DFT results

With r²SCAN, we obtain for SrPb$_2$Zr$_3$F$_{18}$ (space group Immm) a density of 3.489 g/cm³, a mean distance to the nearest neighbour of 2.070 Å, a lattice constant a of 6.304 Å, a lattice constant b of 8.918 Å, a lattice constant c of 18.93 Å and a mean distance from Sr to its 6 nearest neighbours of 2.424 Å.

With GGA-PBEsol, we obtain for Al$_3$GaTeSeS$_2$ (space group Pm) a density of 3.394 g/cm³, a mean distance to the nearest neighbour of 2.374 Å, a lattice constant a of 5.798 Å, a lattice constant b of 3.793 Å, a lattice constant c of 9.376 Å and a β of the conventional cell of 90.67 °.

With r²SCAN, we obtain for AgSbH$_6$ (space group Fm$\bar{3}$m) a density of 3.812 g/cm³, a mean distance to the nearest neighbour of 1.845 Å, a lattice constant a of 7.433 Å and a mean distance from H to its nearest neighbour of 1.840 Å.

Calculations on Sn$_2$BiSbSe$_4$S (space group Cm) with r²SCAN yield a density of 5.841 g/cm³, a mean distance to the nearest neighbour of 2.743 Å, a lattice constant a of 13.31 Å, a lattice constant b of 5.861 Å, a lattice constant c of 9.412 Å and a β of the conventional cell of 134.8 °.

With GGA-PBEsol, we obtain for CdHgZn2Te4 (space group I-4) a density of 6.398 g/cm³, a mean distance to the nearest neighbour of 2.677 Å, a lattice constant a of 6.297 Å, a lattice constant c of 12.49 Å, a mean distance from Hg to its 4 nearest neighbours of 2.817 Å and a mean distance from Cd to its 4 nearest neighbours of 2.806 Å.

With r²SCAN, we obtain for Lu$_4$PdPt$_3$Si$_4$ (space group C2) a density of 10.82 g/cm³, a mean distance to the nearest neighbour of 2.586 Å, a lattice constant a of 5.686 Å, a lattice constant b of 14.28 Å, a lattice constant c of 5.686 Å and a β of the conventional cell of 90.17 °.

With r²SCAN, we obtain for Hf4Ti2PdSb (space group Pm) a density of 11.12 g/cm³, a mean distance to the nearest neighbour of 2.699 Å, a lattice constant a of 5.324 Å, a lattice constant b of 5.428 Å, a lattice constant c of 5.360 Å and a β of the conventional cell of 90.20 °.

With r2SCAN+D3(BJ), we obtain for HfZr$_2$Se$_3$Te$_2$S (space group Cm) a density of 5.936 g/cm³, a mean distance to the nearest neighbour of 2.676 Å, a lattice constant a of 14.44 Å, a lattice constant b of 3.823 Å, a lattice constant c of 9.446 Å and a β of the conventional cell of 108.3 °.

Calculations on InGa$_4$P$_2$N$_2$Sb (space group Imm2) with r²SCAN yield a density of 5.452 g/cm³, a mean distance to the nearest neighbour of 2.145 Å, a lattice constant a of 3.479 Å, a lattice constant b of 19.68 Å, a lattice constant c of 5.388 Å and a mean distance from P to its 4 nearest neighbours of 2.332 Å.

With r²SCAN, we obtain for MoCoNiSi$_3$ (space group Pm) a density of 6.120 g/cm³, a mean distance to the nearest neighbour of 2.325 Å, a lattice constant a of 6.577 Å, a lattice constant b of 3.789 Å, a lattice constant c of 6.849 Å and a β of the conventional cell of 108.7 °.

With r²SCAN, we obtain for CuAuAg$_7$ (space group P312) a density of 11.22 g/cm³, a mean distance to the nearest neighbour of 2.839 Å, a lattice constant a of 4.963 Å, a lattice constant c of 7.044 Å, a mean distance from Au to its 12 nearest neighbours of 2.863 Å and a mean distance from Cu to its 12 nearest neighbours of 2.854 Å.

With HSE06, we obtain for LaMoN$_3$ (space group P2$_1$/m) a density of 5.507 g/cm³, a mean distance to the nearest neighbour of 1.969 Å, a lattice constant a of 5.784 Å, a lattice constant b of 3.876 Å, a lattice constant c of 7.873 Å and a β of the conventional cell of 108.9 °.